Within r2SCAN+rVV10, HgBiSb (Cm) is found to have a formation energy of 0.05 eV per atom. TaAs (I4₁md) was studied in r2SCAN, where its shear modulus equals 104 GPa and its Young's modulus equals 264 GPa. Within Boltzmann equation in r2SCAN, Cu2SiO3 (Cmc21) is found to have a share of the lattice thermal conductivity that is tunnelling between modes at 300 K by the Boltzmann equation in r2SCAN of 9.52 %, a ratio of the best direction's lattice thermal conductivity to the worst's at 300 K by the Boltzmann equation in r2SCAN of 1.67, a lattice thermal conductivity in r2SCAN at 300 K in the worst direction of 2.83 W/(m K), a mean width of the phonons, as a share of their frequency, at 300 K by the Boltzmann equation in r2SCAN of 2.76 % and a mean lattice thermal conductivity at 300 K by the Boltzmann equation in r2SCAN of 3.72 W/(m K). Within isotropic Eliashberg theory in PBEsol, with spin-orbit coupling, Nb2Te2S (P21/m) is found to have a superconducting temperature by isotropic Eliashberg theory, with spin-orbit coupling of 0.6 K. Within HSE06, CdBi₂ (I4₁22) is found to have a calculated band gap of 0.00 eV. Within r2SCAN, HgTh₂N₂ (I4/mmm) is found to have a bulk modulus of 79 GPa. MgScAlO₄ (Imma) was studied in HSE06, where its volume equals 10.7 Å³ per atom. Within r2SCAN+rVV10, an AgHg₂BSe₄(102) slab (I4̄2m) is found to have a surface energy of 0.34 J/m². Within r2SCAN, GdScGe (I4/mmm) is found to have a formation energy of -0.85 eV per atom. Within HSE06, CaZn₂O₃ (Cmc2₁) is found to have a calculated band gap of 3.47 eV. Within Meep, on r2SCAN+rVV10 with the gap of HSE06, Pb7Bi4Se13 (C2/m) is found to have a wire-grid extinction ratio at 193 nm of 8.0 dB and a wire-grid transmittance at 193 nm of 23 %. Within r2SCAN, In₇Bi (Fm3̄m) is found to have a density of 7.68 g/cm³, a cohesive energy of 2.35 eV/atom and a states at Fermi level of 0.43 per eV per atom.